First-principles data

- missing O atom near the interface of amorphous Y$_2$O$_3$ with amorphous SiO$_2$, layer: amorphous SiO$_2$, distance from interface 1: 3.0 Å, bonded atoms: 2 Si: TASK (remark: one site in one model; one charge is only metastable; the same calculation in HSE06 missed its lab check) (+1/0) charge transition level above the a-Y$_2$O$_3$ VBM -0.01 eV